First-principles data

| compound | space group | system | functional | remark | E_form [eV per atom] |
|---|---|---|---|---|---|
| BiVSe4 | P2/m, no. 10 | freestanding sheet, 1 layer | DFT-LDA | doubtful: it includes the strain energy of another functional's geometry | -0.29 |
| PbSnSTe | R3m | - | SCAN | doubtful: it includes the strain energy of another functional's geometry | -0.38 |
| Sr2HfTiO6 | I4/m, no. 87 | - | DFT-LDA | doubtful: it includes the strain energy of another functional's geometry | -3.60 |
| Sc3In2N5 | C2/m, no. 12 | - | DFT-LDA | doubtful: it includes the strain energy of another functional's geometry | -1.41 |